First-principles data

Zr2Cu5Al (Pbam) by r²SCAN → CIE L* 79, colour parameter a* 1, CIELAB yellow-blue coordinate b* 5, CIELAB chroma C* 6
La3Rh2Si3 (Cmcm) by r²SCAN → CIE L* 74, colour parameter a* 0.00, CIELAB yellow-blue coordinate b* 3, CIELAB chroma C* 3
Ca3Pd7Zn2 (No. 166) by r²SCAN → CIE L* 81, colour parameter a* 2, CIELAB yellow-blue coordinate b* 3, CIELAB chroma C* 4
RhS6Ta3 (No. 182) by r²SCAN → CIE L* 62, colour parameter a* 0.00, CIELAB yellow-blue coordinate b* -6, CIELAB chroma C* 6
CNSbSc3 (No. 164) by r²SCAN → CIE L* 75, colour parameter a* 2, CIELAB yellow-blue coordinate b* 11, CIELAB chroma C* 11
Hf5In3 (No. 123) by r²SCAN → CIE L* 78, colour parameter a* -1, CIELAB yellow-blue coordinate b* 4, CIELAB chroma C* 4
ScZnAl (Immm) by r²SCAN → CIE L* 74, colour parameter a* 2, CIELAB yellow-blue coordinate b* 9, CIELAB chroma C* 9
GaRh2Y4 (No. 166) by r²SCAN → CIE L* 72, colour parameter a* 0.00, CIELAB yellow-blue coordinate b* 6, CIELAB chroma C* 6
Al2NbNi9 (No. 123) by r²SCAN → CIE L* 83, colour parameter a* 1, CIELAB yellow-blue coordinate b* 2, CIELAB chroma C* 3
La2Ni3Si6 (Cmmm) by r²SCAN → CIE L* 74, colour parameter a* -1, CIELAB yellow-blue coordinate b* 1, CIELAB chroma C* 1
In2Mg2Pd3 (No. 166) by r²SCAN → CIE L* 86, colour parameter a* 0.00, CIELAB yellow-blue coordinate b* 20, CIELAB chroma C* 20
Al4BaPd2Y (No. 38) by r²SCAN → CIE L* 78, colour parameter a* -2, CIELAB yellow-blue coordinate b* 5, CIELAB chroma C* 5
InS8Ti4 (No. 166) by r²SCAN → CIE L* 66, colour parameter a* -1, CIELAB yellow-blue coordinate b* 12, CIELAB chroma C* 12
CoLa6Rh (No. 148) by r²SCAN → CIE L* 81, colour parameter a* 1, CIELAB yellow-blue coordinate b* 2, CIELAB chroma C* 2
Cu2P4Sr (No. 139) by r²SCAN → CIE L* 61, colour parameter a* 2, CIELAB yellow-blue coordinate b* -7, CIELAB chroma C* 7
Sc2HfInC (P4/mmm) by r²SCAN → CIE L* 75, colour parameter a* 2, CIELAB yellow-blue coordinate b* -7, CIELAB chroma C* 7